Within r2SCAN+rVV10, Fe2(C2O4)(HPO4)2·2H2O in P-1, No. 2 is found to have a particle flatness (Wulff model) of 1.82, a proportion of the equilibrium particle surface occupied by the dominant facet type of 38 %, an area-averaged γ of the equilibrium crystal shape (ECS) of 0.44 J/m2 and a formation energy of a 5-nanometer particle of -1.550 eV per atom.

Within r²SCAN, the (110) surface of Mn5Si2 in P41212 is found to have an E_vac − EF of 4.0 eV.